Calculations on BaMnSi2S6 [C2/c] with DFT (r2SCAN) yield an elastic stiffness C46 of -0.5 GPa. Calculations on AgCuAs₂O₆ [C2/c, #15] with DFT (r2SCAN) (remark: elastically unstable) yield an elastic stiffness C11 of 64.4 GPa, an elastic stiffness C12 of 42.4 GPa, an elastic stiffness C13 of 58.1 GPa, an elastic stiffness C22 of 58.6 GPa, an elastic stiffness C23 of 55.4 GPa and an elastic stiffness C33 of 118 GPa. With r2SCAN+rVV10, we obtain for Ba₂Se₃S [P1, #1] an elastic stiffness C24 of -1.4 GPa, an elastic stiffness C25 of -0.8 GPa, an elastic stiffness C26 of 3.0 GPa, an elastic stiffness C34 of -1.1 GPa, an elastic stiffness C35 of 0.3 GPa and an elastic stiffness C36 of -1.2 GPa. Calculations on WRh₅ [Cmmm, #65] with DFT (r2SCAN) yield an elastic stiffness C44 of 191 GPa, an elastic stiffness C55 of 211 GPa and an elastic stiffness C66 of 189 GPa.